Formula; Space group; Case; Theory; Remark; Result
Mg2SmNd; Fm-3m; -; PBEsol; -; cell volume per atom 29.3 A^3/atom
TiGeO4; Cmmm; on the lattice of SnGeO4; PBE; doubtful; ⟨ε∞⟩ 6.684
Sr2TiRuO6; P4/mbm; +2% biaxial strain in the (001) plane; PBE; -; magnetization M 0.20 Bohr magnetons per atom
MgY6Ag; P-6m2; -; SevenNet-l3i5 (machine-learned potential); -; formation energy 0.00 eV per atom